{"formula": "intact Si–N bond near the interface between Si3N4 and Si(001)", "case": "1.8 Å into the amorphous Si3N4 from interface 1, total charge 0, reaction: among the atoms of Si-N + H2, a step that breaks H-H and forms Si-H, Si-H and N-H", "xc": "RPBE", "remark": "one path at one site in one model; not checked against measurements", "energy difference between final and initial states, E_f − Ei [eV]": 1.01}
{"formula": "a Si dangling bond (backed by two O and one Si) near the interface of SiO2 on Si(110)", "case": "1.4 Å into the amorphous SiO2 from interface 1, total charge 0, reaction: among the atoms of Si• + H2S, a step that breaks S-H and forms Si-H", "xc": "HISS", "remark": "one path at one site in one model; the reactants have a lower arrangement; the products have a lower arrangement; not checked against measurements", "energy difference between final and initial states, E_f − Ei [eV]": -0.23}
{"formula": "interfacial-region C adatom dangling bond, hollow site, 3 × Si back bonds, SiO2 on polar 4H-SiC, model 3", "case": "0.5 Å into the amorphous SiO2 from interface 1, the Si face, (0001), of 4H-SiC against SiO2, total charge 0, reaction: C• + H2 → C-H + H", "xc": "HISS", "remark": "one path at one site in one model; the reactants have a lower arrangement; the products have a lower arrangement; the same calculation in HSE06 missed its lab check", "energy difference between final and initial states, E_f − Ei [eV]": -0.35}
{"formula": "a Ge dangling bond (backed by three Ge) near the interface of Al2O3 on Ge(001)", "case": "0.7 Å into the Ge from interface 1, the upper (001) face of Ge against Al2O3, total charge 0, reaction: Ge-H + H′2 → Ge-H′ + HH′", "xc": "RPBE", "remark": "one path at one site in one model; an end point may not be fully relaxed; the path dips below its start; not checked against measurements", "energy difference between final and initial states, E_f − Ei [eV]": 0.00}
{"formula": "a Si dangling bond (backed by two O and one Si) near the interface of SiO2 on Si0.75Ge0.25(110) strained to Si", "case": "1.4 Å into the amorphous SiO2 from interface 1, total charge 0, reaction: Si• + H2S → Si-SH + H", "xc": "HISS", "remark": "one path at one site in one model; the bonds that change differ from those named; the released atom ends up bonded, not free; an end point may not be fully relaxed; the path dips below its start; not checked against measurements", "energy difference between final and initial states, E_f − Ei [eV]": -1.37}